Within DFT (r2SCAN), WRe3O (P-3m1) is found to have a net magnetization of 0.00 μB/atom.